[ωB97M-V//ωB97X-D3(BJ)] gas-phase dissociative ionization e⁻ + CuCp2 → CuCp + Cp⁺ + 2 e⁻ (remark: not checked against measurements): thermochemical reaction threshold ΔE(0 K) = 10.20 eV
[r²SCAN] Nb2CP MAX phase: a-axis lattice constant = 3.305 Å, c-axis length = 11.546 Å [experiment: a = 3.28, c = 11.5 Å]
[RPBE//PBE0-D3(BJ)] the gas-phase reaction AlH2Cl → AlH + HCl (remark: the same calculation in ωB97M-V missed its lab check on main-group barriers; the saddle lies below the separated products): ΔH‡ at 298 K for one step = 254.3 kJ mol⁻¹
[HSE06] β-Ga2O3 [C2/m], Be on Ga's site, on the 4i site with 4 O neighbours at a mean 1.85 Å (remark: the host's gap may be too narrow; not checked against measurements): acceptor ionization energy (-/0) = 1.23 eV, trap depth Ec − Et (-/0) = 2.99 eV
[PBEsol (partly with r2SCAN force constants) + T-matrix and Boltzmann transport] GaP (gallium phosphide), substitutional Zr impurity at the Ga site, defect charge +1, conc. 1E20 cm-3, temp. 300 K, relaxation-time approx., w/o free-carrier scattering (remark: the same calculation in r2SCAN missed its lab check on dopants that give free carriers; the defect's scattering is probably a little low; from a small supercell, whose images affect the defect strongly): phonon frequency at 50% thermal conductivity accumulation = 1.3 THz, phonon mean free path (MFP) at which cumulative κ reaches 50% of the total = 430 nm
[r2SCAN + Boltzmann transport with a constant mean free path] Ga3 Pd7 [C2/m], relaxed using the r2SCAN functional, b the shortest axis and a the longest (remark: this method missed its lab check; the bands' parts of the mean Hall coefficient nearly cancel, so unequal scattering could change even its sign; so anisotropic that a polycrystal's value can lie far from the mean): apparent charge-carrier density from the modulus of the mean Hall constant at 295 K = 13.0 ×10²² cm⁻³, Hall mobility at 295 K divided by the mean free path in nm = 0.251 cm²/(V s)
[r²SCAN] (552)[1-10] STGB in β-Sn (remark: this method missed its lab check; r2SCAN puts another bulk phase lower; may depend on the cell's size; the boundary is a wide layer): interfacial energy of the grain boundary = 0.277 J/m², ΔV/A = 0.26 Å
[r²SCAN] H replacing O in amorphous Al2O3 between ruthenium (0001) electrodes, at interface 1, 1.1 Å away from the last atomic plane of the electrode, bonded to 2×Al and 1×Ru, 10.5×10¹³ cm⁻² (remark: one site in one model; the defect moves or rebonds away from this site; not checked against measurements): formation energy at the Fermi energy of the electrode, using H2 and O2 molecules as chemical potential references = 3.36 eV
[HSE06 on r2SCAN geometries] a-In–Ga–Zn–O with cation ratio In:Ga:Zn = 3:1:2, O atom (bonded to 2 In, 1 Ga and 1 Zn; to 1 In, 1 Ga and 1 Zn without the defect; 3.27 Å from the defect) at an O vacancy holding one H (charge +1; as H on metal; the missing O was bonded to 3 In; nearest metals In at 2.0 Å, In at 2.3 Å, In at 2.5 Å, Zn at 3.6 Å and In at 3.7 Å) (remark: such values missed their lab check; a learned potential made the glass): C_Q(¹⁷O) = -3.56 MHz
[r2SCAN+rVV10] free-standing (-101) slab of monoclinic (P21/c) HfO2 with 6 cation layers, no adsorbates (remark: this method missed its lab check): (d_1,2 − d_bulk)/d_bulk for cation planes numbered from the surface (mean over both sides of the slab) = -12.9 %, (d_2,3 − d_bulk)/d_bulk for cation planes numbered from the surface (mean over both sides of the slab) = -7.8 %, (d_3,4 − d_bulk)/d_bulk for cation planes numbered from the surface (mean over both sides of the slab) = 3.4 %
[HSE06 + Boltzmann transport with a constant mean free path] La1 Pd3 S4 [Pm-3n], r2SCAN-relaxed structure (remark: not checked against measurements): transverse orbital magnetoresistance ratio averaged over three axes for field times mean free path of 100 T nm = 3.1 %, transverse orbital magnetoresistance ratio averaged over three axes for field times mean free path of 1000 T nm = 69 %, ordinary (orbital) longitudinal magnetoresistance averaged over three axes at a field–mean-free-path product of 100 T nm = 1.8 %, ordinary (orbital) longitudinal magnetoresistance averaged over three axes at a field–mean-free-path product of 1000 T nm = 18 %
[r2SCAN+rVV10] bare Ru(0001), O atom (bonded to 3 Ru of the surface) of the adsorbed product of the step MoO2Cl2 → MoOCl2* + O*, coverage 0.99 per nm² (remark: the product may have lower forms): oxygen–ruthenium bond distance to the surface = 1.98 Å, height z (z = 0 at the top heavy atom of the adsorbate-free surface) = 1.2 Å
[r²SCAN] In at the Σ3 (111)[1-10] symmetric tilt grain boundary in bcc Mo, one solute atom per 0.69 nm² (remark: only its sign was checked against measurements): change in ideal work of separation per segregant atom, Rice-Wang thermodynamic model, segregant remaining at its as-fractured site (negative if embrittling) = -1.09 eV, ΔW_sep (solute at its as-cleaved surface site) = -0.25 J/m²
[HSE06 on r2SCAN geometries] a-In–Ga–Zn–O with cation ratio In:Ga:Zn = 1:1:2, Ga atom (bonded to 4 O; 3.22 Å from the defect) at an O vacancy (charge 0; the missing O was bonded to 2 Ga and 1 Zn; nearest metals Ga at 1.5 Å, Ga at 1.8 Å, Ga at 3.2 Å, Zn at 3.3 Å and Zn at 3.4 Å) (remark: such values missed their lab check; a learned potential made the glass; includes a lasting rearrangement of the glass; the sign means little, as η is near 1): nuclear quadrupole coupling constant C_Q of ⁷¹Ga = 14.8 MHz
[r²SCAN] a-In–Ga–Zn–O with cation ratio In:Ga:Zn = 1:3:6, H atom (neighbours In at 2.04 Å (which has 5 O), In at 2.05 Å (5 O); nearest O at 2.49 and 2.53 Å) at an O vacancy holding one H (charge +1; as H on metal; the missing O was bonded to 2 In, 1 Ga and 1 Zn; nearest metals In at 1.8 Å, Zn at 2.2 Å, Ga at 2.2 Å, In at 2.5 Å and Zn at 3.4 Å) (remark: such values missed their lab check, which had only other elements; a learned potential made the glass; includes a lasting rearrangement of the glass; the sign means little, as η is near 1): ²H C_Q = 0.025 MHz, EFG asymmetry parameter η = 0.90
[r2SCAN ΔSCF on r2SCAN+rVV10 geometries] amorphous Si3N4 with 4.3 NH2 and 4.3 NH per nm², S atom (in CH3O3S; bonded to 3 O and C) of reacted MeSO3H (split into CH3O3S (on Si) and H (on N)), coverage 0.86 per nm² (remark: its lab check passed, but had no case like this; one small patch, and a learned potential made the glass; the surface is metastable, as it has a lower form; other products may be lower): BE(S 2p3/2) relative to E_vac of the surface prior to adsorption (single-line experimental calibration) = 173.22 eV
[HSE06] vacant O site in amorphous InGaZnO4, independent structural model 1 with 168 atoms (remark: a learned potential made the glass; not checked against measurements; the highest saddle's energy is only estimated): Em (long-range, from the deepest site), q = +2 = 1.55 eV
[RPBE on r2SCAN geometries] Zr (zirconium) [P6_3/mmc], glide on (0001) with slip vector 1/3[2-1-10] (remark: not checked against measurements; the true top may lie between two points): unstable stacking energy, atoms relaxed laterally as well as along the fault normal = 288 mJ/m²
[r²SCAN] α-quartz silica, substitutional Pd impurity at the Si site, total spin moment of 1 μB in the -1 charge state and 0 μB in the -2 charge state, with a metastable structure in the -1 charge state (remark: a lower state was found; such values missed their lab check): emission FWHM at 0 K for electron capture in charge state -1 = 0.55 eV, free-to-bound emission linewidth at 0 K (hole capture in charge state -2) = 0.56 eV
[PBEsol ΔSCF on r2SCAN+rVV10 geometries] NiSi(010) (clean surface, Pnma indexing, b = shortest axis), Cl atom (bonded to Mo) of intact adsorbed MoCl5, at a coverage of 0.89/nm² (remark: not checked against measurements; the thin slab distorts; the surface is metastable, as it has a lower form; partly dissociated, with a bond stretched by over 18%; at best metastable, as a reacted form is lower; a charge-transfer final state, so the main line may lie higher): Cl 2p3/2 binding energy plus the adsorbate-free surface's work function minus the 2p3/2 binding energy of Cl bonded to H in gaseous HCl = -5.01 eV
[HSE06] substitutional N at the O site in a-InGaZnO with In:Ga:Zn = 4:1:1, oxygen position formerly bound to gallium (1.98 Å) and indium (2.11, 2.23, 2.43 Å), electron chemical potential at the CBM, atomic references ½N2 and ½O2 (remark: a learned potential made the glass; not checked against measurements, and a related check on crystals missed; a single hole may be bound too weakly; one site in one model): defect formation energy, q = 0 = 5.11 eV
[RPBE-D3//r2SCAN+rVV10] SiMe2(NMe2)2 adsorbed on bare monoclinic ZrO2(-111), undissociated, 0.75 molecules/nm² (remark: not checked against measurements): Ead (negative values indicate attraction to the surface) = -1.61 eV
[one-shot HSE06 on r2SCAN+rVV10 orbitals and geometries] a free-standing (010) film of 6 cation layers cut from monoclinic (P21/c) Hf0.5Zr0.5O2, Hf and Zr in alternate planes, with 1 NH3 taken up on each face per 27 Å² cell (remark: not checked against measurements; sensitive to the arrangement of H): ionization potential change ΔI compared with the bare slab (bulk valence band top to vacuum level, both faces averaged) = -1.51 eV
[HSE06 ΔSCF on r2SCAN geometries] amorphous In-Ga-Zn oxide (In:Ga:Zn = 1:2:1), Ga atom (neighbours O at 1.75, 1.83, 1.84 and 2.17 Å; nearest metal Ga at 2.77 Å; 2.64 Å from the defect) at an O vacancy (charge +2; the missing O was bonded to 3 Ga; nearest metals Ga at 2.5 Å, Ga at 2.6 Å, Ga at 2.8 Å, Zn at 3.5 Å and Ga at 3.6 Å) (remark: not checked against measurements; a learned potential made the glass; includes a lasting rearrangement of the glass; without the cell's charged background, about 0.2 eV higher per unit of positive charge): gallium 2p core-level binding energy minus its mean value in the film without defects = 0.47 eV
[ωB97M-V//ωB97X-D3(BJ)] gaseous CF2CF2CFO (remark: not checked against measurements): adiabatic ionisation energy to the rearranged cation = 8.73 eV
[rev-vdW-DF2] the reaction AlClI3* → AlClI2* + I* on Al/Ni-terminated NiAl(110) (remark: this method missed its lab check; an adsorbate has partly split; the saddle has no imaginary mode on a rigid slab): intrinsic activation energy of the surface step, from the adsorbed reactant = 0.00 eV
[r2SCAN-D4//ωB97X-D3(BJ)] gaseous SiF3(OMe), name: trifluoro(methoxy)silane (remark: not checked against measurements; the ion is at best metastable): electron affinity (adiabatic) = -0.56 eV, negative-ion vertical detachment energy = 1.80 eV
[ωB97M-V//PBE0-D3(BJ)] gas-phase reaction Pt(CH3)3Cp → Pt(CH3)2 + cyclo[CH(CH3)CHCHCHCH] (remark: not checked against measurements): ΔH_298K of reaction = 144.0 kJ mol⁻¹
[B2GP-PLYP-D3(BJ)//ωB97X-D3(BJ)] gas-phase dissociative ionization e⁻ + Ga(MeCp)Me2 → Ga(MeCp)Me + CH3⁺ + 2 e⁻ (remark: not checked against measurements): thermochemical reaction threshold ΔE(0 K) = 12.89 eV
[rev-vdW-DF2//r2SCAN+rVV10] EtSH adsorbed on hydroxylated wurtzite ZnO(10-10), with 3.0 terminal OH, 3.0 bridging OH and 3.0 H2O per nm², coverage 0.75 per nm², reacted: split into C2H5S (on Zn) and OH2 (with OH from the surface, unbound), 1 S-H bond opened (remark: not checked against measurements; other products may be lower): E_ads for reactive adsorption from the gas phase (negative if exothermic) = -0.80 eV
[HSE06 on r2SCAN geometries] GaSb (gallium antimonide) [F-43m], extrinsic stacking fault (ESF) on (111): −eΔφ across the fault, going toward the cation face (φ = electrostatic potential) = -0.015 eV
[transition-state theory on optB88-vdW//r2SCAN+rVV10 (no better than guessing on published processes)] bare Cu(111) surface relative to amorphous SiO2 with 4.1 OH nm⁻², initial uptake of dichlorobis(cyclopentadienyl)hafnium after the inhibitor aniline (100 Pa; a layer with a one-molecule gap in each cell wherever it stays), p_precursor = 10 Pa (remark: r2SCAN+rVV10 missed its lab check on sticking probabilities; first steps on ideal surfaces, not a film's selectivity; one patch of a glass that a learned potential made; the limits are for a further step that takes 1 s or no time; the reference surface relaxed to a lower form; the slab has a lower form; this approach missed its lab check on selectivity; uptake on Cu(111) is rough; uptake on SiO2 may be too low): lower bound on the base-10 logarithm of the uptake rate on Cu(111) relative to SiO2 at 150 °C = -9.2, lower bound on the base-10 logarithm of the uptake rate on Cu(111) relative to SiO2 at 250 °C = -8.5, lower bound on the base-10 logarithm of the uptake rate on Cu(111) relative to SiO2 at 350 °C = -7.0, upper bound for the uptake rate on Cu(111) relative to that on SiO2, as log10, at 150 °C = -0.9, upper bound for the uptake rate on Cu(111) relative to that on SiO2, as log10, at 250 °C = -0.4, upper bound for the uptake rate on Cu(111) relative to that on SiO2, as log10, at 350 °C = 0.0